{"formula": "Sb substituting for Si at the (211) twin boundary in C11b WSi2", "case": "substituting for Si 2.5 Å from the boundary plane, one solute atom per 0.85 nm²", "xc": "r2SCAN", "remark": "not checked against measurements", "E_seg relative to a substitutional site in bulk WSi2 (negative if bound) [eV]": -0.46}